Computed values

(110)-oriented silicon in which every top surface atom carries one H atom, etch step (*Si)SiF3 + HF(g) → *SiH + SiF4(g) (HF breaking the last Si-Si back bond; once the site has reacted with 2 HF), 1.25 nm² cell by r2SCAN+rVV10 (remark: may include the relief of strain in an etched pit) => ZPE(separated products) − ZPE(separated reactants) 0.02 eV